Calculated properties

CsCl-type AgLa | r²SCAN+D4 | formation enthalpy: -0.24 eV/atom